Computed values

DFT-r2SCAN predicts that the N$_{\mathrm{O}}$–Al$_{\mathrm{Sn}}$ pair in rutile SnO$_{2}$ (charge +4, C1 symmetry, local vibrational mode: the 2nd highest of 6 found about its light atoms, an asymmetric O-N-O stretch) (remark: its lab check passed, but had no case like this; the defect has a further local mode, which wasn't calculated) has a ν$_{harm}$ of 1157 cm-1, a harmonic frequency ω with nitrogen-15 substituted for the defect's nitrogen-14 atom of 1131 cm-1 and a harmonic wavenumber after ¹⁶O → ¹⁸O isotopic substitution of one oxygen atom 1.27 Å from the defect's nitrogen of 1140 cm-1.